Computed values

Compound & Symmetry & System & Method & Remark & Result \\
\hline
amorphous HfO$_2$ surface with an OH density of 6.7 nm⁻² & - & dimethylbis(methylcyclopentadienyl)hafnium adsorbed on a full inhibitor layer of (dimethylamino)trimethylsilane (bound by SiMe3(NMe2) + H* → SiC3H9* + C2H7N; 2.5 per nm²), slab cell with a surface area of 1.19 nm² & optB88-vdW//r²SCAN+rVV10 & not checked against measurements; one patch of a glass that a learned potential made & E$_{ads}$ of the molecule (negative = bound) -1.02 eV \\
Si(100) 2×1 with both atoms of every dimer bearing one F & - & etch step (*Ge)(*Si)SiF2 + F2(g) → (*Si)SiF3 + *GeF (F2 breaking the Si-Ge back bond; once the site has reacted with 1 F2; Ge in place of one of the site's Si neighbours), A = 1.18 nm² per surface cell & ωB97M-V//r²SCAN+rVV10 & not checked against measurements & ΔE$_{rxn}$ (separated reactants → product, most favourable site found) -7.32 eV \\
bare (0001) surface of α-Al$_2$O$_3$ & - & ordered monolayer of the carboxylic acid C12H24O3 (R-COOH → RCOO* + H*, R = 11-hydroxyundecyl, H* on a surface anion), packing density 5.11 molecules/nm², 1 per supercell & rev-vdW-DF2 & this kind of calculation missed its lab check; such changes were mostly too negative & vacuum level shift ΔE$_{vac}$ on coating, excluding band bending -1.21 eV \\
amorphous indium zinc oxide (1:1 In:Zn) with one O replaced by N & - & O site, original bond lengths 1.97 Å (Zn) and 2.17, 2.17, 2.22 Å (In), Fermi energy at the CBM, relative to ½N$_2$ and ½O$_2$ & HISS & a learned potential made the glass; not checked against measurements, and a related check on crystals missed; one site in one model & ΔE$_f$ (charge +1) 5.99 eV; ΔE$_f$ (charge -1) 4.24 eV \\
clean Ru(0001) & - & ordered monolayer of the phosphonic acid C11H25O3P (R-PO(OH)2 → RPO3H* + ½ H2, R = undecyl), packing density 3.97 molecules/nm², 1 per supercell & rev-vdW-DF2 & - & number of gauche defects in the chains 0 per cell; mean count of surface attachment bonds 3 per molecule; average length of the bonds between the molecule's oxygen and surface ruthenium 2.25 Å \\
the aqueous cleavage of the Ga-O bond of Ga(OH)F(H2O)-OGa(OH)2(H2O) (a cluster model of Ga2O3) by H3PO4 & - & 3 further explicit waters, etchant at 1 mol/L, a path on which the metal first binds the new group & ωB97M-V/SMD//B3LYP-D4 & this method missed its lab check; includes the metal's uptake of water; the metal may hold too few waters; forms with a further bridge, which can be much lower, were left out & E$_{el}$(reactant complex) − E$_{el}$(separated reactants) -84.0 kJ mol⁻¹; E$_{el}$(TS1) − E$_{el}$(separated reactants) for Ga–O bond formation with H transfer -74.7 kJ mol⁻¹; ΔE$_{el}$ of the intermediate vs. separated reactants (scissile bond intact, new non-aqua ligand on the metal) -136.5 kJ mol⁻¹; electronic energy of the gallium–oxygen bond cleavage transition state (TS2) referenced to the infinitely separated reactants -80.6 kJ mol⁻¹; E$_{el}$(product complex) − E$_{el}$(separated reactants) -95.5 kJ mol⁻¹ \\
clean W(110) vs. amorphous SiO$_2$ with 4.1 OH/nm² & - & initial uptake of (cyclopentadienyl)trimethoxohafnium with no inhibitor, precursor partial pressure 10 Pa & transition-state theory on r²SCAN+rVV10 (no better than guessing on published processes) & this method missed its lab check on sticking probabilities; first steps on ideal surfaces, not a film's selectivity; one patch of a glass that a learned potential made; the slab has a lower form; this approach missed its lab check on selectivity; uptake on W(110) may be too high & lg of the substrate-to-substrate uptake rate ratio, W(110) divided by SiO$_2$, T = 150 °C 0.0; lg of the substrate-to-substrate uptake rate ratio, W(110) divided by SiO$_2$, T = 250 °C 0.0; lg of the substrate-to-substrate uptake rate ratio, W(110) divided by SiO$_2$, T = 350 °C 0.6 \\
amorphous SiO$_2$ with a surface Si-CH$_3$ density of 4.1 nm⁻² & - & etch step (*O)2Si(CH3)2 + HF(g) + HF(g) → (*O)SiF(CH3)2 + *OH + HF(g) (HF breaking the Si-O back bond, with a second HF as the proton's relay), Si site with initial bond lengths Si-O 1.64, 1.65 Å and Si-C 1.84, 1.85 Å, breaking the 1.65 Å bond, 1.45 nm² cell & HSE06-D3(BJ)//r²SCAN+rVV10 with a CCSD(T) cluster correction & r2SCAN+rVV10 missed its lab check on barriers; may include the release of crowding strain; one patch of a glass that a learned potential made; one site of one small amorphous model & energy barrier from the adsorbed reactants to the transition state 1.14 eV; transition-state energy relative to the separated reactants 0.39 eV; reverse barrier height measured from the adsorbed product state 1.13 eV; overall reaction barrier, taken as the greatest climb from any state to a later one on the energy profile including desorption 1.20 eV \\
adsorbed W2 cluster on the basal plane of monolayer 1T-PtSe$_2$ & - & before reaction with the surface & rev-vdW-DF2 & the same calculation in r2SCAN+rVV10 missed its lab check; rests on an intact structure that is metastable against reacting with the surface; the flat form isn't level & energy of the heaped or upright form less the flat-lying form 0.38 eV \\
amorphous InGaZnO4 (cooled at 3 K/ps) & - & In atom (with a share of the trapped electrons; neighbours O at 2.09, 2.11, 2.14 and 2.33 Å; nearest metal Ga at 2.63 Å; 1.98 Å from the defect) at an O vacancy holding one H (charge -1; as H on metal; the missing O was bonded to 2 In, 1 Ga and 1 Zn; nearest metals Zn at 1.7 Å, Ga at 1.7 Å, In at 2.0 Å, In at 2.3 Å and Zn at 3.2 Å) & r²SCAN & such values missed their lab check, which had only other elements; a learned potential made the glass; it may ionize in a larger cell; metals trap two of the electrons, and in HSE06 such forms are almost never as stable as charge +1 & ¹¹⁵In nuclear quadrupole coupling constant (C_Q) 181 MHz; quadrupolar asymmetry 0.50 \\
SiC & P6$_3$mc & copper replacing silicon at the carbon-core 90° Shockley partial basal dislocation, 4H polytype, Burgers vector 1/3⟨1-100⟩, line along ⟨11-20⟩, glide plane (0001), core structure: glide set, with the double-period reconstruction, one defect per 12.3 Å of line & dielectric-dependent r²SCAN hybrid on r²SCAN geometries & the same calculation in r2SCAN missed its lab check in Si & binding energy to the dislocation in charge state -1 (positive = attractive) 1.59 eV \\
three-step thermal ALD of TiAl on the aluminum-terminated (110) surface of γ-TiAl with Ti(N(CH$_3$)$_2$)4, Al(CH$_3$)$_3$ and H$_2$ dosed in that order & - & doses: 10 Pa for 2 s then 100 Pa for 10 s then 100 Pa for 10 s, with 5 s purges & a mean-field microkinetic model on r²SCAN+rVV10//rev-vdW-DF2 (worse than guessing on published processes) & this model missed its lab check; the model has no sink for the precursor's carbon, so any that stays limits growth; saturation is unsure, as dense layers rebuild the surface; the slab's lower magnetic state isn't used; no growth of TiAl, with solid AlN favoured; that may be false, as this functional puts deposition too far uphill; not yet steady & net number of Al atoms deposited per unit area per cycle at 300 °C 0.24 atoms/nm²; net number of Ti atoms deposited per unit area per cycle at 300 °C 0.00 atoms/nm² \\
wurtzite GaN & - & gallium-site indium, direction-averaged, at a neutral defect density of 1e20 cm^-3 & HSE06 (partly with r²SCAN force constants) + T-matrix and Boltzmann transport & the same calculation in r2SCAN missed its lab check & phonon thermal conductivity k$_{ph}$ at 300 K for a Casimir length of 20 nm 18.4 W/(m K); phonon thermal conductivity k$_{ph}$ at 300 K for a Casimir length of 100 nm 43.1 W/(m K); phonon thermal conductivity k$_{ph}$ at 300 K for a Casimir length of 1000 nm 85.7 W/(m K) \\
reaction MoH2(EtCp)2(g) + 4 CH3CH2OH(g) → Mo(s) + 4 CH3CHO(g) + 7 C2H4(g) & - & - & optB88-vdW//rev-vdW-DF2 & this method missed its lab check, putting depositions too far uphill & ΔE$_{elec}$ of reaction 5.63 eV; reaction free energy at 200 °C with each gas at 1 bar 0.02 eV; reaction free energy at 300 °C with each gas at 1 bar -1.01 eV; reaction free energy at 400 °C with each gas at 1 bar -2.03 eV \\
gas-phase ion-pair formation e⁻ + GeMe(OH)3 → GeMe(OH)2⁺ + OH⁻ + e⁻ & - & - & CCSD(T)//ωB97X-D3(BJ) & not checked against measurements & 0 K thermochemical limit for the reaction 9.81 eV \\
Ir(111), with a quarter layer of O in fcc hollows (2×2) & - & C atom (bonded to 2 H, O and C) of intact adsorbed EtOH, coverage 0.98 per nm² & PBEsol ΔSCF on r²SCAN+rVV10 geometries & - & C 1s binding energy (referenced to the Fermi level, calibrated to one measured line) 285.99 eV \\
the aqueous cleavage of the Sn-O bond of Sn(OH)3-OSn(OH)3 (a cluster model of SnO2) by HF & - & 1 further explicit water, etchant at 1 mol/L, a path on which the metal first binds the new group & LC-ωPBE-D3(BJ)/SMD//B3LYP-D4 & this method missed its lab check; the metal has fewer neighbors than in many solids, so may react far more easily than its film; the metal may hold too few waters; ωB97M-V's barriers on metals are below measured ones; forms with a further bridge, which can be much lower, were left out & maximum Gibbs energy rise from the reactants or any minimum to a later transition state at 25 °C 54.4 kJ mol⁻¹; lg(k/s⁻¹) per bond from Eyring theory at 25 °C and c(etchant) = 1 mol/L 3.3 \\
added Ru atom in a-Zn$_2$SiO$_4$ & - & charge state q = +1, electron chemical potential at midgap, average over the cells' most stable sites & PBEsol on r²SCAN geometries & not checked against measurements; a learned potential made the glass & solution energy relative to bulk Ru 2.38 eV; formation energy with μ_Ru set to the energy of an isolated Ru atom -5.39 eV \\
ZrO$_2$ (Pca2₁) doped with Ti at 3.12% of the cation sublattice & - & zero external stress, single Zr$_{31}$TiO$_{64}$ SQS cell, concerted ferroelectric switching by O migration across the cation layers via Pbcm & r²SCAN+rVV10 & - & mean displacement of the anion sublattice relative to the cation sublattice 0.700 Å; effective charge per anion over the polarisation reversal path -2.02 e \\
vapor-phase conversion of VOCl$_3$ and BH$_3$ into VH(O)Cl$_2$ and BH$_2$Cl by exchange of ligands & - & - & ωB97M-V//ωB97X-D3(BJ) & - & Eckart tunneling coefficient of the highest-lying transition state at 100 °C 1; Eckart tunneling coefficient of the highest-lying transition state at 200 °C 1; Eckart tunneling coefficient of the highest-lying transition state at 300 °C 1; Eckart tunneling coefficient of the highest-lying transition state at 400 °C 1 \\
gas-phase reaction CH3CH2CH2N(CH3)CH3 → CH3N(CH2)CH3 + C2H5 & - & - & a collision-limit estimate on ωB97M-V//PBE0-D3(BJ) with Lindemann falloff & not checked against measurements & common logarithm of an upper bound to k in s⁻¹ at 300 °C, N$_2$ bath gas at 100 Pa -9.6 \\
gas-phase dissociative ionization e⁻ + TMDSO → (CH3)2SiHOSi(CH3)2⁺ + H + 2 e⁻ & - & parent molecule: 1,1,3,3-tetramethyldisiloxane & CCSD(T)//ωB97X-D3(BJ) & not checked against measurements & 0 K thermochemical limit for the reaction 9.90 eV \\
aqueous conversion of [Cu(C6H4NO2)(H2O)] (T-shaped, singlet, ligand bound by 1 carboxyl O and 1 ring N) to [Cu(C6H4NO2)(H2O)2] (tetrahedral, singlet, ligand bound by 1 carboxyl O and 1 ring N) & - & balanced by liquid water; ligand, in any protonation state: picolinate & ωB97M-V/SMD//B3LYP-D4 with 12 explicit outer waters and a learned potential's vibrations & not checked against measurements; unsure by about 10 kJ/mol & change in standard Gibbs free energy at 25 °C 11.0 kJ mol⁻¹ \\
clean Co(0001) & - & surface Co atom (bonded to 9 Co, and to C of the adsorbate; level with the adsorbate-free surface's top heavy atom) beside reacted thiophene (rearranged), θ = 1.19 nm⁻² & PBEsol ΔSCF on r²SCAN+rVV10 geometries & its lab check passed, but had no case like this; its calibration, in a metal, may not carry over; other products may be lower; about the mean of a spin-split line & Co 2p3/2 binding energy (referenced to the Fermi level, calibrated to one measured line) 778.31 eV \\